| compound | system | functional | remark | result |
|---|---|---|---|---|
| AlN(101̄0) surface with every topmost Al capped by one NH₂ and every topmost N by one H | Ti atom (in Cl3Ti; bonded to 3 Cl, and to 2 N of the surface) of the adsorbed product of the step N-H* + TiCl4 → N-TiCl3* + HCl, coverage 1.08 per nm² | r2SCAN ΔSCF on r2SCAN+rVV10 geometries | not checked against measurements; the product may have lower forms; less sure for a transition metal in a compound | core-level Ti 2p3/2 binding-energy shift (relative to Ti bonded to 4 Cl in gaseous TiCl4) -5.19 eV; initial-state part of the Ti 2p3/2 shift (relative to Ti bonded to 4 Cl in gaseous TiCl4) -4.07 eV; final-state (screening) part of the Ti 2p3/2 shift (relative to Ti bonded to 4 Cl in gaseous TiCl4) -1.12 eV |
| otherwise H-covered Ge(110) | reaction CH3* + H* → CH4(g) (recombinative desorption) at two top atoms that face each other across a trough (Ge-CH3 and Sn-H), 1.36 nm² cell | r2SCAN+rVV10 | this method missed its lab check on barriers | activation barrier (from the start of the path) 2.12 eV; reverse barrier (from the adsorbed products) 1.29 eV |